Calculated properties

1. intermediate in aqueous HCl cleavage of the Ti-N bond of Ti(OH)<sub>3</sub>-NHTi(OH)<sub>3</sub>, a cluster model of an oxidised Ti nitride surface, 3 further explicit waters, etchant at 1 mol/L, its parts already together, a path on which the metal first binds the new group; at this point: with the bond whole and a new group other than water on the metal: ωB97M-V/SMD//B3LYP-D4 Ti-Cl Wiberg bond order (new bond) 0.58